Crystal & Space group & System & Theory & Remark & Result \\
\hline
Nb2GaC MAX phase & P63/mmc & Se substituting for C, 1 in 8 & HSE06 & - & density of states within about 0.4 eV of the Fermi level 0.383 states/eV per atom \\
platinum boride (Pt$_{2}$B) & P6$_{3}$/mmc, #194 & lithium at the platinum position, Li doping level: 6.25% & PBEsol & - & density of states within about 0.4 eV of the Fermi level 0.447 states/eV per atom \\
TaTi5C4Si2 & P-3m1 & - & HISS & - & density of states within about 0.4 eV of the Fermi level 0.249 states/eV per atom \\
Y$_{2}$AgGa$_{9}$ intermetallic & P4/mmm, #123 & neutral gallium-site vacancy (site 3 of 4), cell size N$_{atoms}$ = 24 & HSE06 & - & density of states within about 0.4 eV of the Fermi level 0.268 states/eV per atom \\
zirconium lead selenide (Zr$_{5}$Pb$_{3}$Se) & P6$_{3}$/mcm, #193 & neutral native lead interstitial, cell size N$_{atoms}$ = 36 & HSE06 & - & density of states within about 0.4 eV of the Fermi level 0.378 states/eV per atom \\
IrSn & P-3m1 & Mg substituting for Sn, 1 in 18 & SOGGA11 & - & density of states within about 0.4 eV of the Fermi level 0.427 states/eV per atom \\
ruthenium bismuth oxide (RuBi$_{2}$O$_{6}$) & C2/m, #12 & - & r2SCAN+rVV10 & - & density of states within about 0.4 eV of the Fermi level 0.270 states/eV per atom \\
YFe2Ga2C & P4/mmm & neutral C-on-Ga antisite, 24-atom cell & r2SCAN & doubtful: the cells may be in different spin or electronic states, so their differences needn't come from the stated change & density of states within about 0.4 eV of the Fermi level 0.455 states/eV per atom; net spin moment of the cell 13.88 μB \\
Ti3Pd5 & P4/mmm & - & r2SCAN+D3(BJ) & - & density of states within about 0.4 eV of the Fermi level 0.689 states/eV per atom \\
Fe$_{3}$Co$_{4}$Pt intermetallic & I4/mmm, #139 & neutral cobalt-site vacancy, cell size N$_{atoms}$ = 32 & PBEsol & - & density of states within about 0.4 eV of the Fermi level 0.850 states/eV per atom; spin polarisation near the Fermi level -46.37 %; net spin moment of the cell 59.55 μB; largest spin moment on one atom 2.926 μB \\
TaNbW2 & F-43m & Zr substituting for Nb, 1 in 8 & PBEsol & - & density of states within about 0.4 eV of the Fermi level 0.723 states/eV per atom \\
Y$_{3}$Zn$_{2}$Ga$_{4}$ intermetallic & C2/m, #12 & zirconium at the yttrium position (site 2 of 2), sublattice concentration 1/9 & PBEsol & - & density of states within about 0.4 eV of the Fermi level 0.485 states/eV per atom \\